Simulation summary

## antiferroelectric lead(II) zirconate, As in an interstitial position
HSE06 results
distance from the As atom to its nearest neighbour, O (charge +5): 1.77 Å
distance from the As atom to its nearest neighbour, O (charge +3): 1.75 Å
distance from the As atom to its nearest neighbour, O (charge +2): 1.80 Å
distance from the As atom to its nearest neighbour, O (charge -1): 2.12 Å
distance from the As atom to its nearest neighbour, Pb (charge -3): 2.68 Å